When Ti2Se [P63/mmc] (on the lattice of Ti2S) is calculated with DFT-PBEsol (remark: without LO-TO splitting), the highest optical phonon frequency at Γ is 387 cm-1.

When Ga2B4As3Bi3 [P3m1] (on the lattice of Ga2B4As3Sb3) is calculated with DFT-PBEsol, the calculated band gap Eg is 0.00 eV.

When HfV3 [Fm-3m] is calculated with DFT-PBEsol, the DOS within ~0.2 eV of EF is 1.762 states/eV per atom, the mean Fermi velocity ⟨vF⟩ is 3.466 10⁵ m/s, the intraband plasma frequency ωp (isotropic average) is 6.575 eV and the directionally averaged resistivity–mean free path product is 4.624 10⁻¹⁶ Ω m².

We ran DFT-r2SCAN on BiSb5WO12 [P1] and found that its average distance from Sb to its 7 nearest neighbors is 2.621 Å.

When V2MnIr2Ru [I4mm] is calculated with HISS, the DOS within ~0.4 eV of EF is 0.318 states/eV per atom, the spin polarization near the Fermi level is 93.14 % and the largest on-site spin moment is 4.320 μ_B.

When TlInSeCl6 [I-4] is calculated with TM, the V/N is 25.6 A^3/atom.

When BaAl2S2Se2 [Cccm] is calculated with DFT-PBEsol (remark: doubtful), the electron effective mass m* is 0.63 mₑ.

When Hf2CuAs4 [P-4m2] is calculated with DFT-PBEsol, the softest optical mode frequency at q = 0 (negative if unstable) is 66.18 cm-1, the phonon-limited basal-plane resistivity at room temperature is 10.11 uOhm cm, the 300 K lattice-scattering resistivity along c is 59.33 uOhm cm, the dimensionless electron–phonon coupling λel-ph is 0.256 and the conduction-electron mean free path at room temperature is 14.72 nm.

When Ir2AuZn3 [P4/mmm] is calculated with optB88-vdW, the V/N is 14.3 A^3/atom.

When CdSiP2 [I-42d] (+2.4% uniaxial strain along [110]) is calculated with DFT-PBEsol (remark: without LO-TO splitting), the highest optical phonon frequency at Γ is 473 cm-1.

When Sc2PC [R-3m] (on the lattice of Sc2PO) is calculated with DFT-r2SCAN, the phonon-limited basal-plane resistivity at room temperature is 13.44 uOhm cm, the 300 K lattice-scattering resistivity along c is 15.40 uOhm cm, the dimensionless electron–phonon coupling λel-ph is 0.383 and the conduction-electron mean free path at room temperature is 7.839 nm.

We ran DFT (LDA) on BaAl2Te2Se2 [Pnc2] (remark: doubtful) and found that its directional harmonic mean hole mass ⟨1/mh*⟩⁻¹ is 0.701 mₑ.

When NbVN2 [P-6] is calculated with DFT-r2SCAN, the DOS within ~0.4 eV of EF is 0.168 states/eV per atom.

We ran BEEF-vdW on LiPtH [P4/mmm] and found that its DOS within ~0.2 eV of EF is 0.138 states/eV per atom, its shear modulus (VRH average) is 44.03 GPa, its aggregate Young's modulus Y (VRH) is 114.6 GPa, its elastic stiffness c11 is 292.6 GPa, its elastic stiffness c12 is 77.15 GPa and its elastic stiffness c13 is 36.84 GPa.

When WPt5 [P-62m] (+2% uniaxial strain along [1-100]) is calculated with DFT-r2SCAN, the DOS within ~0.2 eV of EF is 1.024 states/eV per atom, the strain energy per atom is 4.584 meV per atom and the longitudinal stress in uniaxial tension (+) or compression (−) is 4.653 GPa.

When Be2Zn2TeSe3 [Pm] is calculated with DFT-PBEsol (remark: without LO-TO splitting), the highest optical phonon frequency at Γ is 501 cm-1.

When Ti5Nb3 [P4/mmm] is calculated with PET-OMAD-S (machine-learned potential), the V/N is 16.8 A^3/atom.

When V4Cr [R-3m] is calculated with MACE-MPA-0 (machine-learned potential), the shear modulus (VRH average) is 52.36 GPa, the aggregate Young's modulus Y (VRH) is 145.5 GPa, the elastic stiffness c11 is 282.4 GPa, the elastic stiffness c12 is 175.1 GPa, the elastic stiffness c13 is 195.0 GPa and the elastic stiffness c33 is 278.5 GPa.

We ran DFT-PBEsol on Sn5PbS2Se4 [C2/m] (remark: doubtful: the cell and its end members may not have kept one structure) and found that its mixing enthalpy with respect to Immm Pb3SSe2 and Immm Sn3SSe2 is 0.652 meV per atom.

We ran DFT-r2SCAN on TiAgZnAl [F-43m] and found that its V/N is 15.7 A^3/atom.

We ran DFT-r2SCAN on tantalum(V) oxide [Pmmn] (+4.5% biaxial strain in the (001) plane, other dimensions held) and found that its average nearest-neighbour interatomic distance is 1.983 Å, its shortest O–neighbor distance in the first coordination shell is 1.939 Å and its d_max from O to its first coordination shell is 2.305 Å.

We ran DFT-HSE06 on Ti2NbAl5 [Pmm2] and found that its softest optical mode frequency at q = 0 (negative if unstable) is 167.3 cm-1.

When Ag2HgSiO4 [Pmn21] is calculated with MACE-MPA-0 (machine-learned potential), the ΔEf is -1.23 eV atom⁻¹.

We ran evGW@r2SCAN on fluorite-type barium difluoride (-1.6% biaxial strain in the (110) plane) and found that its calculated minimum direct band gap is 11.13 eV. When unstrained BaF2 (fluorite, Fm-3m) is measured, the smallest direct gap is 11.0 eV (single crystal, Γ15-Γ1 interband transition, above exciton peak, reflection spectra).